[ωB97M-V/SMD//B3LYP-D4] first transition structure for aqueous HF scission of the Si-Si bond of the silicon cluster model Si(OH)3-SiF3, 3 further explicit waters, etchant at 1 mol/L, associative path; at this point: Si-F forms and 2 H transfers: Si-Si Wiberg bond order (bond to the leaving group) = 0.81, intrinsic atomic orbital charge on the central Si = 1.51 e, intrinsic atomic orbital charge on the leaving Si = 1.57 e, Si-F Wiberg bond order (forming bond) = 0.23
[PBE0-D3(BJ)/SMD//B3LYP-D4] Si–O bond scission in Si(OSiH3)2(CH3)–OSiH3 (low-k SiCOH cluster model) by HF together with H3O⁺ in water, 3 further explicit waters, etchant at 1 mol/L, its parts already together, associative path (remark: this method missed its lab check): Gibbs energy barrier at 25 °C (largest rise from the reactants or any minimum reached first) = 90.3 kJ/mol, log10 of the Eyring rate per bond in s⁻¹ (25 °C, 1 mol/L of preassociated etchant) = -3.0
[r2SCAN] amorphous InGaZnO_x (In/Ga/Zn molar ratio 3/2/1), Ga atom (bonded to 4 O at 1.82 to 1.86 Å), defect-free, quenched sample 4 (remark: such values missed their lab check; a learned potential made the glass): quadrupole coupling C_Q of ⁷¹Ga = -16.1 MHz, field-gradient asymmetry η = 0.69
[optB86b-vdW] two α-In2Se3-type Al2Se3 layers, the upper one fourfold side up and the lower one fourfold side down, sliding from AbBcA BaCcB to AbBcA CbAaC stacking, sites lettered from the bottom, anions in capitals (remark: not checked against measurements; sensitive to the choice of valence shells; a change to the β form may be easier than sliding): sliding barrier = 15.29 meV per unit cell, sliding barrier per area = 1.248 meV/Å²
[TASK] single Si vacancy in the near-interface region of Si2N2O on (001)-oriented Si, 0.9 Å into the Si from interface 1, at a site bonded to 2 N + 2 Si (remark: one site in one model; shallow levels aren't counted; a nearby site is lower; a lower state of another sort isn't counted; includes a wider rearrangement of the stack; the carrier is trapped on other atoms nearby; its rebonding leaves an atom further out short of a bond): stable charge with the Fermi level at the VBM of Si = 1 e, stable charge with the Fermi level at the CBM of Si = -1 e
[rev-vdW-DF2] adsorbate-free rutile-type GeO2(110), ordered monolayer of the phosphonic acid C18H39O3P (R-PO(OH)2 → RPO3H* + H*, R = octadecyl, H* on a surface anion) (remark: not checked against measurements; sensitive to the slab's thickness; a small difference, which magnifies errors; at one density or more, protons moved, so the layer isn't quite the equation's product): reaction energy per added molecule (on going from 2.80 to 3.74 per nm², negative if favourable) = -3.0 eV
[r2SCAN] low-density a-InGaZnO4 (ρ = 5.24 g/cm³), Zn atom (bonded to 4 O; 3.06 Å from the defect) at an O vacancy with one H 2.5 Å away (charge -1; as H on metal; the missing O was bonded to 2 In and 2 Zn; the metals nearest to the vacant site are In at 1.7 Å, Zn at 1.8 Å, In at 2.1 Å, Zn at 2.3 Å and Ga at 3.4 Å) (remark: such values missed their lab check; a learned potential made the glass; it may ionize in a larger cell; metals trap two of the electrons, and in HSE06 such forms are almost never as stable as charge +1): quadrupole coupling C_Q of ⁶⁷Zn = -10.8 MHz, field-gradient asymmetry η = 0.65
[harmonic transition-state theory on rev-vdW-DF2] reaction AlH3(N(CH3)3)* → AlH2(N(CH3)3)* + H* on Al/Sc-terminated Al3Sc(111) precovered with 3.4 N(CH3)2 per nm², 1.16 nm² cell (remark: this method missed its lab check on clean surfaces' barriers; the layer rearranges into a higher form than its reference, and a lower one may exist; may be too fast, as any rise to the separated fragments isn't counted): log10 of the reaction probability per collision from the gas (300 °C, if the layer doesn't block it) = -0.9
[LAK on r2SCAN geometries] a-GaZnO (Ga:Zn = 1:2), O atom (bonded to 3 Ga; 3.14 Å from the defect) at an O vacancy holding one H (charge -1; as H on metal; the missing O was bonded to 2 Ga and 1 Zn; nearest metals Zn at 1.8 Å, Ga at 1.9 Å, Ga at 2.1 Å, Zn at 2.7 Å and Ga at 3.4 Å) (remark: such values missed their lab check; a learned potential made the glass; metals trap two of the electrons, and in HSE06 such forms are almost never as stable as charge +1): quadrupole coupling C_Q of ¹⁷O = 5.15 MHz
[harmonic transition-state theory on r2SCAN+rVV10//rev-vdW-DF2] dissociation of adsorbed Ru(CH2CHCHCH2)(CO)3 into adsorbed Ru(CH2CHCHCH)(CO)3 and H on H-precovered Ru(0001) (10.1 H atoms per nm²), 1.59 nm² cell (remark: the same calculation in rev-vdW-DF2 missed its lab check on clean surfaces' barriers; a ligand is bound by another atom than usual; the search may have missed a lower arrangement of the layer; may be too fast, as any rise to the separated fragments isn't counted): log10 of the forward rate constant in s⁻¹ (200 °C) = 8.0, log10 of the forward rate constant in s⁻¹ (300 °C) = 8.9, log10 of the forward rate constant in s⁻¹ (400 °C) = 9.6
[r2SCAN+rVV10] SiH2Cl2 adsorbed on hydroxylated monoclinic ZrO2(-111), with 2.3 terminal OH, 2.3 bridging OH and 2.3 H2O per nm², coverage 0.75 per nm², intact (remark: not checked against measurements; partly dissociated, with a bond stretched by over 18%; at best metastable, as a reacted form is lower in r2SCAN+rVV10; a bond of the surface opens): adsorption energy (negative if bound) = -1.40 eV
[r2SCAN] Si at the Cu Σ11 (332) symmetric tilt GB with [1-10] tilt axis (fcc), one solute atom per 1.20 nm² (remark: only its sign was checked against measurements): Rice-Wang change in the work of separation per solute atom (negative if embrittling) (solute left where the cleavage finds it) = -0.24 eV, change in the work of separation per area (solute left where the cleavage finds it) = -0.03 J/m²